Computed values

When a (001) slab of CaMgIn intermetallic in Pnma (thickness t = 17.5 Å) is calculated with DFT-PBEsol, the work function is 3.21 eV.
When a (010) slab of CoMnS3 (cobalt manganese sulfide) in P2_1/m (thickness t = 8.2 Å) is calculated with DFT-PBEsol (remark: doubtful), the work function is 5.41 eV.
When a (101) slab of La2Rh2Pd intermetallic in P4/mbm (thickness t = 3.4 Å) is calculated with DFT-PBEsol, the work function is 2.74 eV.
We ran DFT-PBEsol on the (010) surface of AgOF in C2/m (7.2 Å film) (remark: doubtful: the cell's symmetry or starting geometry may have kept it from a lower structure) and found that its work function is 5.36 eV.
When the (11-20) surface of BaNi3 in R-3m (8.1 Å film) is calculated with DFT-PBEsol, the work function is 3.21 eV.
We ran DFT (r2SCAN) on a slab model of the (11-20) surface of YPd2Sb (yttrium palladium antimonide) (thickness ≈ 11 Å, indices referred to the ordered cell, Au substituted for the outermost Pd) and found that its work function is 4.46 eV.
When a (110) slab of V5Al4 intermetallic in I4/mmm (thickness t = 6.1 Å) is calculated with HISS, the work function is 4.57 eV.
We ran WC on a (100) slab of ScZn2Ga2 intermetallic in I4/mmm (thickness t = 7.8 Å) and found that its work function is 4.29 eV.